Simulation summary

solid Ga(C7H14NOS)3 (C7H14NOS has SMILES CC(C)N(C(=O)[S-])C(C)C), molecular crystal, P-1 symmetry, primitive-cell Z = 2, hypothetical structure with the In analogue as template
functional: r2SCAN+rVV10//rev-vdW-DF2
remark: the same calculation in rev-vdW-DF2 missed its lab check on differences between like compounds; the molecule's bonding changes as it leaves the crystal
ΔE_sub (static, no vibrations): 176.8 kJ mol⁻¹
heat of sublimation at 298 K: 173.1 kJ mol⁻¹

sublimation 1/2 In2(C12H27O4Si)2(Me)4(s) → InC14H33O4Si(g) (C12H27O4Si has SMILES CC(C)(C)O[Si]([O-])(OC(C)(C)C)OC(C)(C)C), molecular crystal, space group Pnn2, 2 formula units per primitive cell, hypothetical packing copied from the Al analogue
functional: PBE0-D4//rev-vdW-DF2
remark: the same calculation in rev-vdW-DF2 missed its lab check on differences between like compounds; the real compound may be bridged, and far less volatile
ΔE_sub (static, no vibrations): 155.6 kJ mol⁻¹
enthalpy of sublimation at 298 K, estimated as the static sublimation energy minus 2RT: 150.6 kJ mol⁻¹

sublimation 1/2 Ga2(NHtBu)2(NMe2)4(s) → GaC8H22N3(g), molecular crystal, P21/c symmetry, primitive-cell Z = 2, hypothetical structure with the Al analogue as template
functional: r2SCAN-D4//rev-vdW-DF2
remark: the same calculation in rev-vdW-DF2 missed its lab check on differences between like compounds
ΔE_sub (static, no vibrations): 167.0 kJ mol⁻¹
enthalpy of sublimation at 298 K, estimated as the static sublimation energy minus 2RT: 162.1 kJ mol⁻¹

solid Os(C14H20Si2) (C14H20Si2 has SMILES C[Si](C)(c1ccc[cH-]1)[Si](C)(C)[c-]1cccc1), molecular solid, P21/c, 4 f.u. per primitive cell
functional: r2SCAN-D4//rev-vdW-DF2
remark: the same calculation in rev-vdW-DF2 missed its lab check on differences between like compounds
ΔE_sub (static, no vibrations): 106.8 kJ mol⁻¹
enthalpy of sublimation at 298 K, estimated as the static sublimation energy minus 2RT: 101.8 kJ mol⁻¹
static sublimation energy (D4 dispersion term only): 71.9 kJ mol⁻¹